{"compound": "Cu3 Ti2", "space_group": "P4/nmm", "method": "r2SCAN", "net magnetization [μB per atom]": 0.00}
{"compound": "Hg1 O2 Sr1", "space_group": "P6_3/mmc", "method": "HSEsol", "net magnetization [μB per atom]": 0.00}